According to DFT-r2SCAN, the (11-20) surface plane of IrPd in R-3m (8.2 Å thick film) has a DOS near E_F (about ±0.2 eV) of 1.349 states/eV per atom.
At the DFT-PBE level, an ultrathin sheet of ordered TiCl1.5Br1.5 (remark: doubtful) shows an E_vac − E_VBM of 5.2 eV.
According to PET-OMat-S+D3(BJ) (machine-learned potential), a neutral vacant selenium site in tetradymite-type Sb2SeTe2 (biaxially strained by +2% in the (0001) plane, supercell of 35 atoms, pure-element chemical potentials) has a formation energy E_f of 1.9 eV.
According to DFT-PBEsol, the (010) surface plane of indium(I) iodide (InI) in Cmcm (12.5 Å thick film) has a surface energy σ of 0.1 J m-2.
According to PET-OMat-S+D3(BJ) (machine-learned potential), Cs2Ge2I3Br3 in Cm has a volume of 40 A^3/atom.
At the DFT-PBE level, RuNiSi4 in C2/m shows a DOS near E_F (about ±0.4 eV) of 0.275 states/eV per atom.
At the DFT (LDA) level, the (001) surface plane of ordered Sn0.5Ge0.5 in Pmma (6.2 Å layer with hydrogen surface passivation) shows an E_vac − E_VBM of 5.0 eV.
At the PET-OMat-S (machine-learned potential) level, beta-iron tetraphosphide shows a formation energy per atom of -0.4 eV per atom.
According to DFT-PBEsol, a nitrogen substitutional on oxygen (next to 1 Ta) in barium iron tantalate (Ba2FeTaO6) in P4/mmm (N doping level: 16.7%) has a total magnetic moment per cell of 3.657 μB and a highest spin moment of any atom of 2.944 μB.
According to DFT-HSE06, the (001) surface plane of orthorhombic sodium tantalum oxide in Pnma (8.2 Å thick film) has a CBM depth below vacuum of 3.5 eV.
According to DFT-PBEsol, MgCdZn8Se10 in Pm has a volume of 23 A^3/atom.
At the PET-MAD-S 1.6 (machine-learned potential) level, HgIn2S4 in Fd-3m shows a formation energy per atom of -0.7 eV per atom.